Computed values

r2SCAN gives triclinic Ga3AlO6 in #2 an energy above the hull (EAH) of 3 meV/atom, an atomisation energy per atom of 5.30 eV/atom and a theoretical density of 5.42 g cm⁻³.